transition-state theory on optB88-vdW//r²SCAN+rVV10 predicts that hexafluoroacetylacetone (enol) adsorbed on amorphous HfO2 with 6.7×10¹⁴ OH/cm² (lateral cell area 1.19 nm², under 10 Pa of gas) (remark: not checked against measurements; one patch of a glass that a learned potential made) has a log10(equilibrium coverage) of the molecularly adsorbed species at 250 °C, as a fraction of sites and with reactions neglected of -3.0.

rev-vdW-DF2 predicts that an ordered monolayer of the thiol C12H10S (R-SH → RS* + H*, R = biphenyl-4-yl, H* on a surface anion) on clean Cu2O(111) surface (3.23 molecules/nm², 1 per cell) (remark: this kind of calculation missed its lab check; such changes were mostly too negative; a non-stoichiometric surface may be more stable; includes a rearrangement of the surface) has a work function shift relative to the uncoated surface, from the vacuum potential step in the absence of band bending of -1.23 eV.

transition-state theory on r²SCAN+rVV10 gives bis(cyclopentadienyl)dimethylhafnium adsorbed on a full inhibitor layer of bis(dimethylamino)dimethylsilane (bound by SiMe2(NMe2)2 → SiC4H12N* + C2H6N*; 1.3 per nm²), less one molecule per cell, on clean W(110) surface (in-plane cell area 1.48 nm²) (remark: not checked against measurements; with estimated vibrations) a molecular desorption activation energy from the local Arrhenius slope at 250 °C of 2.07 eV, a log10 A (s⁻¹), molecular desorption, 250 °C of 20.3, a base-10 logarithm of the rate constant for desorption of the intact molecule in s⁻¹ at 150 °C of -4.3, a base-10 logarithm of the rate constant for desorption of the intact molecule in s⁻¹ at 250 °C of 0.4 and a base-10 logarithm of the rate constant for desorption of the intact molecule in s⁻¹ at 350 °C of 3.6.

transition-state theory on r²SCAN+rVV10 predicts that the reaction Hthd → thd* + H* (by O-H scission; Hthd = 2,2,6,6-tetramethyl-3,5-heptanedione (enol)) on bare Ru(0001) (1.57 nm² cell, gas at 10 Pa) (remark: this method missed its lab check on sticking probabilities; with estimated vibrations) has a log10(A / s⁻¹) for the reaction from the adsorbed state at 250 °C of 13.6 and a log10 of the first-order rate constant for reaction of the adsorbed species, in s⁻¹, at 250 °C of 7.5.

DFT (r2SCAN) predicts that a Zr atom (bonded to 6 O at 2.02 to 2.16 Å; 3.4 Å from the defect's centre; 3.0 Å into the orthorhombic Hf0.5Zr0.5O2 from the electrode's outer plane that the polarization points towards) at Cl on O's site (1.5 Å into the orthorhombic Hf0.5Zr0.5O2 from the electrode's outer plane that the polarization points towards) in a stack of W(001)/o-Hf0.5Zr0.5O2/W(001) heterostructure with excess O at an areal density of 6.0 nm⁻² (remark: one small model of the interface; the stack has a lower, rebuilt form; includes a wider rearrangement of the stack) has a ground-state atoms-in-molecules (AIM) charge on Zr of 2.60 e and a number of extra electrons on the core-ionised atom in bands within approximately 1 eV of the Fermi level of 0.68.

ωB97M-V//r²SCAN+rVV10 gives Si(OEt)4 adsorbed on bare Si(100), with buckled dimers (p(2×2)) (coverage 0.85 per nm², reacted: split into SiC6H15O3 (on Si) and C2H5O (on Si), 1 Si-O and 1 C-H bonds opened and 1 Si-H bond formed) (remark: the same calculation in r2SCAN+rVV10 missed its lab check; other products may be lower) a reactive adsorption energy E_ads vs. gas-phase adsorbate (more negative = stronger binding) of -2.69 eV.

r²SCAN+rVV10 with HSE06 band edges predicts that an interstitial H atom (H_i) in ZnTe (best-case growth conditions for incorporation, μ_H = -0.71 eV with the elemental standard state as zero) (remark: not checked against measurements) has a ΔEf(q = +1) with the Fermi energy at the VBM of 1.28 eV, a ΔEf(q = -1) with the Fermi energy at the VBM of 3.35 eV and a midgap formation energy of 2.19 eV.

r²SCAN ΔSCF on HSE06 geometries predicts that a Zn atom (bonded to 1 F at 1.96 Å and 3 O at 2.02 to 2.04 Å; bonded to the added F; 2.3 Å into the amorphous InGa3Zn2O8 from the interface) at an O vacancy with added F (charge +1; 0.8 Å into the amorphous InGa3Zn2O8 from the interface) in a stack of amorphous InGa3Zn2O8 capped with amorphous HfO2 (remark: atoms' shifts narrowly missed their lab check; one small model of the interface; includes a wider rearrangement of the stack) has a change in the same atom's Zn 2p binding energy on introducing the defect of 0.71 eV.

DFT (r2SCAN) gives an O atom (neighbours Zn at 1.96 Å (which has 4 O), Zn at 2.03 Å (4 O), In at 2.22 Å (4 O), In at 2.23 Å (5 O); 2.38 Å from the defect) at interstitial H (charge -1; as H on metal; nearest metals In at 1.9 Å, In at 2.0 Å, In at 2.7 Å, Zn at 2.9 Å and In at 3.2 Å) in a-In–Ga–Zn–O with cation ratio In:Ga:Zn = 3:1:1 (remark: not checked against measurements; a learned potential made the glass; usually not the lowest form at this charge; includes a lasting rearrangement of the glass; without the cell's charged background, about 0.2 eV higher per unit of positive charge; with the core hole its sign may differ) a ΔEB(O 1s, initial state) with respect to the pristine-film O average of -0.06 eV and an initial-state O 1s core-level binding energy shift relative to the same atom in the defect-free structure of -0.42 eV.

PBEsol on HSE06 geometries predicts that Sn replacing Al (Sn_Al) in α-Al2O3 [R-3c, no. 167] (charge 0, spin 1/2, about C3 symmetry, nucleus: Al with 6 O at 1.85 to 1.97 Å, 3.67 Å from the atom with the most spin, mean of 3 alike) (remark: this charge is never the stable one) has a ²⁷Al CQ of 2.17 MHz and an atomic spin population (Voronoi partitioning) of 0.001 electrons.

transition-state theory on ωB97M-V//PBE0-D3(BJ) with Lindemann falloff predicts that the gas-phase reaction Al(CH3CH(CH3)O)I2 → Al(CH3)I2 + CH3CHO (remark: this method missed its lab check on main-group rates; the saddle lies below the separated products) has a log10 k (s⁻¹) at 300 °C in 100 Pa N2 of -0.3.

rev-vdW-DF2 gives the band of the symmetric Si-N stretch of NH bonded to two Si (one mode per cell) on a-Si2N2O with 1.7 NH2, 3.4 OH and 3.4 NH surface sites per nm² (1.2 nm² per periodic cell) (remark: one small patch, and a learned potential made the glass) an avg. bond length (stretching bonds) of 1.724 angstrom.

transition-state theory on ωB97M-V//PBE0-D3(BJ) gives the gas-phase reaction InH2(iBu) → InH3 + Me2C=CH2 (remark: not checked against measurements) a log10 of the HPL rate constant k∞ in s⁻¹ at 200 °C of -1.6, a log10 of the HPL rate constant k∞ in s⁻¹ at 300 °C of 1.0 and a log10 of the HPL rate constant k∞ in s⁻¹ at 400 °C of 2.8.

ωB97X-D3(BJ) gives gaseous RuI(CO)2⁺ (singlet, cation of: dicarbonyliodoruthenium) a Hirshfeld partial charge on ruthenium of 0.59 e, a Hirshfeld partial charge on iodine of 0.12 e and a q_Hirshfeld per CO ligand of 0.14 e.

DD-PBE0 on r²SCAN+rVV10 geometries predicts that perovskite SrTiO3 with 6 Y for Sr and 6 Al for Ti in 8 formula units (one quasi-random cell, stress-free, space group Pm) (remark: not checked against measurements) has a calculated E_gap of 4.96 eV.

r²SCAN+rVV10 predicts that a free-standing Hf0.5Zr0.5O2 slab (parent phase: polar orthorhombic Pca21, orientation: (001), cation layers: 6) (polar axis c, Hf and Zr in alternate planes, with 1 × (O²⁻ added on the positive face and O²⁻ taken off on the negative face) per 26 Å² cell, faces named by its polarization as cut) (remark: not checked against measurements; the film left that phase as it relaxed, and what it became depends on the search) has a cation interlayer relaxation Δd_1,2 vs. bulk (counted from the P+ surface) of 4.3 %, a cation interlayer relaxation Δd_2,3 vs. bulk (counted from the P+ surface) of 4.3 %, a cation interlayer relaxation Δd_3,4 vs. bulk (counted from the P+ surface) of 3.5 %, a cation interlayer relaxation Δd_4,5 vs. bulk (counted from the P+ surface) of 4.3 % and a cation interlayer relaxation Δd_5,6 vs. bulk (counted from the P+ surface) of 4.3 %.